Calculated properties

crystal; space group; system; theory; remark; result
SrMg4Ge3; P4/mmm; -; DFT-r2SCAN; -; "lattice constant a 4.538 Å; lattice constant c 8.776 Å; density 3.700 g/cm³; mean distance to the nearest neighbour 2.781 Å; mean distance from Sr to its 16 nearest neighbours 3.526 Å"
BaGa2Ge2; P-3m1; -; r2SCAN+rVV10; -; density of states within about 0.2 eV of the Fermi level 0.182 states/eV per atom
CaMgGe; P4/nmm; Va_{Mg}^0, 48-atom cell, from the pure elements; PET-OMAD-S+D3(BJ) (machine-learned potential); -; formation energy 1.68 eV
ordered AgAlS1.5Se0.5; C2; Sb_{S} (site 1 of 2), 1 in 12; r2SCAN+rVV10; -; "calculated widest gap near the Fermi level 0.927 eV; calculated gap between filled and empty levels 0.169 eV"
Y6Zn3Si2Ge; C2/m; -; DFT-r2SCAN; -; "density 5.391 g/cm³; mean distance to the nearest neighbour 3.056 Å; lattice constant a 10.15 Å; lattice constant b 6.874 Å; lattice constant c 7.817 Å; β of the conventional cell 104.2 °"
θ-TaN; P-6m2; -; SOGGA; -; density of states within about 0.4 eV of the Fermi level 0.063 states/eV per atom
ZrSn4S10; -; P substituting for S (site 2 of 5) in a sheet, 1 in 20; DFT-HSE06; doubtful: it includes the strain energy of another functional's geometry; substitution energy 2.33 eV
BaCu2Ga5; Immm; (010) face, 7.1 Å film; HSE12s; doubtful: it includes the strain energy of another functional's geometry; surface energy 0.90 J/m²